First-principles data

1. Al(CH3)2 adsorbed on Al-terminated Al3Ta(110) precovered with 17.2 F per nm², 1.4 nm² cell: r2SCAN+rVV10//rev-vdW-DF2 (remark: the same calculation in rev-vdW-DF2 missed its lab check on clean surfaces; the surface itself rearranges; the layer rearranges into a lower form than its reference; may include a further rebuilding of the surface; the layer is metastable; it binds differently on the clean surface) adsorption energy relative to that on the clean surface (positive = destabilized) -0.69 eV
2. Hf on Si's site near the interface of HfO2 on Si(001), 8.1 Å into the Si from interface 2, the lower (001) face of Si against HfO2, at a site bonded to 4 Si: HSE06 (remark: one site in one model; its depth differs with its charge; this method missed its lab check) A_iso(177Hf) of the atom with the highest spin population, q = +1 26.8 MHz
3. reaction Al(MeCp)(CH3)* → Al(MeCp)* + CH3* on Al-terminated D023-ZrAl3(110): rev-vdW-DF2 transition-state Al–C bond length for the bond being broken 2.41 angstrom, absolute value of the transition-state imaginary frequency, frozen slab 46 1/cm, q_ads(TS), net Bader charge -0.78 e, zero-point energy contribution to the forward activation barrier -0.01 eV
4. Br atom transfer from adsorbed MoOBr₄ to the Si-terminated Mo₅Si₃(110) surface, leaving MoOBr₃*: optB88-vdW//rev-vdW-DF2 (remark: the same calculation in rev-vdW-DF2 missed its lab check) reaction barrier measured from the adsorbed reactant 0.08 eV, ETS relative to the gas-phase reactant -3.68 eV